Computed values

r2SCAN+rVV10 with HSE06 band edges predicts that Cl on O's site in dehydroxylated pyrophyllite (Al2Si4O11) in P-1 (site 1a at 0 0 0) (remark: further charges may be stable) has a zero phonon line (hole capture at charge -1) of 4.40 eV, a relaxation energy (hole capture at charge -1) of 1.90 eV, a mean phonon energy (hole capture at charge -1) of 55 meV, a lower bound on the Huang Rhys factor (hole capture at charge -1) of 34.6, a classical barrier to nonradiative capture (hole capture at charge -1) of 0.83 eV and an emission peak if radiative (hole capture at charge -1) of 2.51 eV. DD-RSH-CAM gives the point defect Li_Sr in O6SbScSr2 in P2_1/c, monoclinic a transition level above valence band (+1/0) of 1.48 eV, a transition level below conduction band (+1/0) of 5.85 eV, a transition level above valence band (0/-1) of 1.82 eV and a transition level below conduction band (0/-1) of 5.51 eV. r2SCAN predicts that S/Se site exchange in Mg5SSe4 in Immm, orthorhombic (charge: 0) has an energy to exchange two nearby atoms of -0.02 eV. r2SCAN+rVV10 with HSE06 band edges predicts that Pr on Hg's site in β-HgS in F-43m (in the growth that favours it most) has a formation energy with Fermi level in mid gap of 0.61 eV. HSE06 predicts that a random alloy of Bi2O2Te0.75Se0.25 in I4/mmm has a gaps to the conduction edge at other points (zone-boundary point k = (0.5, 0.5, 0)) of 0.76 eV. r2SCAN predicts that Al2F9Sc(01-11) surface in P-3m1, trigonal (terminated by half a plane of F over F and ScAl2F6, from the bulk band edges) has an ionization potential of 11.4 eV. HSE06 gives the point defect V_B in silver orthoborate (Ag3BO3) in R-3c, rhombohedral (remark: further charges may be stable) a transition level above valence band (-1/-3) of 2.04 eV and a transition level below conduction band (-1/-3) of 0.17 eV. r2SCAN with HSE06 band edges predicts that the point defect Pm_Ga in Ga2SeSi in I-42d, tetragonal has an emission width at 300 K (electron capture at charge +2) of 0.31 eV. r2SCAN gives Mg/Nb site exchange in magnesium niobate (MgNb2O6) in Pbcn, orthorhombic (charge: 0) an energy to exchange two nearby atoms of 1.36 eV. HSE06 gives the (110) surface of sulvanite Cu3VS4 in P-43m (ending in half a plane of Cu over S, from the bulk band edges) an ionization potential of 5.2 eV. r2SCAN gives CuInMg2S4(101) surface in I-42m, tetragonal (terminated by half a plane of Cu over S, from the bulk band edges) an ionization potential of 5.5 eV. HSE06 predicts that Bi2GeS4 in R-3m has a theoretical layer band gap of 1.44 eV.